Simulation summary

InGaZnO4 with an amorphous structure, O atom (bonded to 2 In, 1 Ga and 1 Zn; 3.74 Å from the defect) at an O vacancy (charge +2; the missing O was bonded to 1 In, 1 Ga and 2 Zn; nearest metals Ga at 2.0 Å, Zn at 2.1 Å, Zn at 2.2 Å, In at 2.4 Å and Ga at 3.5 Å)
functional: LAK on r2SCAN geometries
remark: such values missed their lab check; a learned potential made the glass
quadrupole coupling C_Q of ¹⁷O: 2.22 MHz

amorphous indium gallium zinc oxide with an atomic ratio of In:Ga:Zn = 2:1:1, O atom (bonded to 1 In, 1 Ga and 1 Zn; 1.66 Å from the defect) at interstitial H (charge -1; as a hydroxyl; nearest metals In at 2.6 Å, In at 2.6 Å, Ga at 2.6 Å, In at 3.0 Å and In at 3.1 Å)
functional: r2SCAN meta-GGA
remark: such values missed their lab check; a learned potential made the glass; it may ionize in a larger cell; metals trap two of the electrons, and in HSE06 such forms are almost never as stable as charge +1; includes a lasting rearrangement of the glass
quadrupole coupling C_Q of ¹⁷O: 1.54 MHz
field-gradient asymmetry η: 0.41

amorphous indium gallium zinc oxide with an atomic ratio of In:Ga:Zn = 1:3:2, O atom (bonded to 2 In and 1 Ga; 3.25 Å from the defect) at interstitial H (charge -1; as H on metal; nearest metals Zn at 1.7 Å, In at 1.8 Å, Ga at 2.8 Å, In at 3.2 Å and Zn at 3.2 Å)
functional: LAK on r2SCAN geometries
remark: such values missed their lab check; a learned potential made the glass; the structure isn't a minimum in HSE06; usually not the lowest form at this charge
quadrupole coupling C_Q of ¹⁷O: 5.46 MHz